Computed values

DFT-PBEsol predicts that aluminum diffusion along the Σ11 (113)[1-10] symmetric tilt grain boundary in face-centered cubic copper (remark: the same calculation in r2SCAN missed its lab check) has an energy of substitutional Al above the most favourable Al configuration there of 0.00 eV, an excess energy of the Al_Cu–V_Cu defect complex over the most favorable Al state there of 1.03 eV and a relative stability of the Al interstitial/interstitialcy (energy above the lowest-energy Al state there) of 2.10 eV.